Within GGA-PBEsol, the (100) surface of PbHg4Se5 (Imm2) (8.8 Å film) is found to have an ionisation energy of 5.20 eV.
Within SG4, the (0 0 1) La2Au surface (Pnma) (14.1 Å thick film) (remark: doubtful: it includes the strain energy of another functional's geometry) is found to have a surface energy of 0.90 J m⁻².
the (10-10) YSc2Al6 surface (P6/mmm) (20.1 Å thick film) was studied in SG4, where its density of states within about 0.2 eV of the Fermi energy equals 0.469 states/eV per atom.
Sc3Ir2Ni (P4/mmm) was studied in PET-OMat-S (machine-learned potential), where its cell volume per atom equals 16.5 Å³/atom.
Within r²SCAN+SOC, Y2Cu2Ga (C2/c) (remark: doubtful: it includes the strain energy of another functional's geometry) is found to have an E_f of -0.44 eV atom⁻¹.
Within PET-MAD-S 1.6+D3(BJ) (machine-learned potential), TaTe3 (P21/m) is found to have a bulk modulus B of 36 GPa.
Within GGA-PBEsol, a neutral V_S center (site 1 of 3) in Pb3SnS4 (Pmn2_1) (supercell size: 32 atoms, reference: pure elements) is found to have a formation energy E_f of 2.14 eV.
A Zr_Ta center in TaRu3Al2 (P4/mmm) (1 out of 4) was studied in DFT-LDA, where its density of states within about 0.4 eV of the Fermi energy equals 0.483 states/eV per atom.